DFT results

We ran LDA on InNa2AsIBr5 in P1 (remark: doubtful: it includes the strain energy of another functional's geometry) and found that its E_f is -1.10 eV/atom.
When Al4NiSi in P4/mmm is calculated with TM, the E_f is -0.18 eV/atom.
When Mo2TaN in C2/m is calculated with HSE06, the E_f is -0.40 eV/atom.
We ran r2SCAN on RuTi4 in I4/m and found that its E_f is -0.35 eV/atom.
We ran BEEF-vdW on Al2NiSc in Cmcm and found that its E_f is -0.65 eV/atom.
When ZrSc4Zn in P4/mmm is calculated with HSE06 (remark: doubtful: it includes the strain energy of another functional's geometry), the E_f is -0.11 eV/atom.
When Pt2PdGa in Fmmm is calculated with vdW-DF3-opt1 (remark: doubtful: it includes the strain energy of another functional's geometry), the E_f is -0.46 eV/atom.
When Sn2PbHgTe4 in P2/m is calculated with r²SCAN-L (remark: doubtful: it includes the strain energy of another functional's geometry), the E_f is -0.25 eV/atom.
We ran MS-B86bl on AlIn5N3P3 in P3m1 and found that its E_f is 0.02 eV/atom.
When In4As2PSb in I-4 is calculated with PBEsol, the E_f is -0.15 eV/atom.
We ran rev-vdW-DF2 on Ca5AsP7 in Cm (remark: doubtful: it includes the strain energy of another functional's geometry) and found that its E_f is -0.96 eV/atom.
We ran r2SCAN on ThTlInF6 in P-6 and found that its E_f is -3.29 eV/atom.
When TlCaSbBr2F4 in C2 is calculated with PET-MAD-S 1.6 (machine-learned potential), the E_f is -2.38 eV/atom.
We ran RPA@r²SCAN on PtMgP in P-6m2 and found that its E_f is -0.61 eV/atom.
When AgPd8 in I4/mmm is calculated with SevenNet-l3i5 (machine-learned potential), the E_f is -0.01 eV/atom.
We ran r²SCAN+SOC on CdZr4 in I4/mmm and found that its E_f is -0.06 eV/atom.
We ran r2SCAN on ZrLaBa2O6 in C2/m and found that its E_f is -3.19 eV/atom.
When BiBa2Li2As in P-6m2 is calculated with PET-OMat-S+D3(BJ) (machine-learned potential), the E_f is -0.89 eV/atom.
We ran PBEsol on AgCu7 in Fm-3m and found that its E_f is 0.06 eV/atom.
When HgW3 in Pm-3n is calculated with rMS-RPBEl, the E_f is 0.57 eV/atom.
When Al5PSb4 in Imm2 is calculated with PBEsol, the E_f is -0.18 eV/atom.
We ran r²SCAN+SOC on In5N2As2Sb in R3m (remark: doubtful: it includes the strain energy of another functional's geometry) and found that its E_f is 0.03 eV/atom.
We ran r2SCAN on Ga4InRhY in P4/mmm and found that its E_f is -0.61 eV/atom.
When RhIr3P4S4 in R3 is calculated with SCAN (remark: doubtful: it includes the strain energy of another functional's geometry), the E_f is -0.90 eV/atom.
We ran vdW-DF-cx on W3Ta in Cmcm and found that its E_f is -0.09 eV/atom.
When VKBrCl5 in Imm2 is calculated with LDA, the E_f is -1.46 eV/atom.
We ran PET-OMat-S+D3(BJ) (machine-learned potential) on Mg2Ca2Sr2AsP3 in Cm and found that its E_f is -1.11 eV/atom.
When Ga6PAs4Sb in P3m1 is calculated with HSE06, the E_f is -0.40 eV/atom.
When B2CO in I-42d is calculated with LDA, the E_f is -1.06 eV/atom.
When RbTlInNbTe4 in I222 is calculated with LAK (remark: doubtful: it includes the strain energy of another functional's geometry), the E_f is -0.60 eV/atom.
We ran PET-OMat-S (machine-learned potential) on AlGaB2As4 in Pm and found that its E_f is 0.02 eV/atom.
When SnPb2SiO8 in Cmmm is calculated with PBEsol, the E_f is -1.50 eV/atom.